DFT results

TaAu$_{4}$ [C2/m], substitutional vanadium on the tantalum site, 1 of 6 replaced
functional: AM05
remark: doubtful: it includes the strain energy of another functional's geometry
energy of substitution: -0.2 eV

MgHf$_{2}$C [R$\bar{3}$m], Si$_\text{C}$ center, 1 of 13 replaced
functional: PET-MAD-S 1.6 (machine-learned potential)
energy of substitution: 2.7 eV

HfZr2TiN4 [P4mm], Nb substituting for Zr (site 1 of 2), 1 in 8
functional: r²SCAN+D3(BJ)+SOC
remark: doubtful: it includes the strain energy of another functional's geometry
energy of substitution: 1.4 eV

kesterite Cu$_{2}$ZnGeTe$_{4}$, Co$_\text{Zn}$ center, 1 of 4 replaced
functional: DFT (r2SCAN)
energy of substitution: 0.9 eV

In$_{3}$AlAsSb$_{3}$ [P3m1], Cd$_\text{Al}$ center, 1 of 4 replaced
functional: PET-MAD-S 1.6 (machine-learned potential)
energy of substitution: 0.2 eV

SrMg$_{6}$Ag$_{2}$ [P4/mmm], Y$_\text{Sr}$ center, 1 of 4 replaced
functional: DFT (r2SCAN)
energy of substitution: 0.2 eV

BaSrPtZn [R3m], Mg substituting for Sr, 1 in 7
functional: DFT (PBEsol)
energy of substitution: 0.7 eV

Zn$_{2}$WO$_{4}$ [C2/c], Ag$_\text{Zn}$ center, 1 of 8 replaced
functional: optB86b-vdW
remark: doubtful: it includes the strain energy of another functional's geometry
energy of substitution: 1.2 eV

Co$_{3}$PtAl$_{4}$ [P4/mmm], Zn$_\text{Al}$ center, 1 of 16 replaced
functional: SevenNet-0 (machine-learned potential)
energy of substitution: 1.1 eV

Sc3Rh2In3 [P-62m], Ag substituting for Rh, 1 in 6
functional: DFT (r2SCAN)
remark: doubtful
energy of substitution: 1.1 eV

Ag2Cu3Al8 [Cmmm], In substituting for Ag, 1 in 4
functional: MACE-MPA-0 (machine-learned potential)
energy of substitution: 1.0 eV

PtPdAgGa [P4mm], Pb$_\text{Ga}$ center, 1 of 8 replaced
functional: hybrid DFT (HSE06)
energy of substitution: 2.4 eV